First-principles data

Compound; Space group; System; Functional; Remark; Result
NpSbSe; No. 129; point defect As_Se, site fraction 1/8; DFT-LDA; -; "density of states within about 0.4 eV of the Fermi energy 2.138 states/eV per atom; spin polarisation near the Fermi level 89.01 %; total magnetic moment per cell 29.59 Bohr magnetons; largest single-site spin moment (m_max) 3.481 Bohr magnetons"
calcite (calcium carbonate); -; point defect B_C, site fraction 1/8; r²SCAN; -; "total magnetic moment per cell 1 Bohr magnetons; largest single-site spin moment (m_max) 0.231 Bohr magnetons"
Ag2HgSiS3Te; Cm; (010) surface, 11.9 Å film; HSEsol; -; calculated bandgap energy 1.84 eV
AuRb4Br3; No. 65; neutral point defect Br_i, simulation box of 32 atoms; r²SCAN+D3(BJ)-ATM; -; "total magnetic moment per cell 1 Bohr magnetons; largest single-site spin moment (m_max) 0.182 Bohr magnetons"
La2SiO5; P21/c; Y substituting for La (8-fold site), 1 in 8; HSE; -; "length of lattice vector a 9.191 angstrom; cell parameter along the b axis 7.717 angstrom; c lattice constant 6.911 angstrom; average of the 8 shortest interatomic distances from the doping site 2.442 angstrom; per-atom volume change ΔV/V_0 -1.483 %"
Ga4In2BP7; No. 8; point defect Si_In (site 2 of 2), site fraction 1/4; WC; doubtful: it includes the strain energy of another functional's geometry; substitution energy 0.41 eV
RbTlAu2I4; I222; -; r²SCAN; -; cell volume per atom 40.8 Å3/atom
Zr5Ge3; No. 69; point defect Ga_Ge (9-fold site), site fraction 1/12; r²SCAN; -; "length of lattice vector a 10.06 angstrom; cell parameter along the b axis 10.06 angstrom; c lattice constant 12.51 angstrom; average of the 9 shortest interatomic distances from the doping site 2.801 angstrom; per-atom volume change ΔV/V_0 0.115 %"